DFT results

Within vdW-DF2, ethanol on the clean Cu(100) surface (molecularly adsorbed at 0.99 per nm²) is found to have a shortest O-Cu bond length between adsorbate and surface of 2.33 Å.